the gas-phase reaction RhCp(CO)2 → Rh(CO)2 + Cp | a collision-limit estimate on r2SCAN-D4//PBE0-D3(BJ) with Lindemann falloff (remark: not checked against measurements) | log₁₀ kub (s⁻¹), upper bound at T = 300 °C and p(N₂) = 100 Pa -12.7
gas-phase reaction Cu(hfac)(vtms) → Cu(vtms) + hfac, hfac: hexafluoroacetylacetonate, vtms: vinyltrimethylsilane, SiC5H12 | a collision-limit estimate on r2SCAN-D4//PBE0-D3(BJ) with Lindemann falloff (remark: not checked against measurements) | log₁₀ kub (s⁻¹), upper bound at T = 300 °C and p(N₂) = 100 Pa -24.4
gas-phase reaction Al(CH3O)Cl2 → Al(CH3O)Cl + Cl | a collision-limit estimate on PBE0-D3(BJ) with Lindemann falloff (remark: not checked against measurements) | log₁₀ kub (s⁻¹), upper bound at T = 300 °C and p(N₂) = 100 Pa -26.4
gas-phase reaction WO2Br → WO2 + Br | a collision-limit estimate on r2SCAN-D4//PBE0-D3(BJ) with Lindemann falloff (remark: not checked against measurements) | log₁₀ kub (s⁻¹), upper bound at T = 300 °C and p(N₂) = 100 Pa -24.7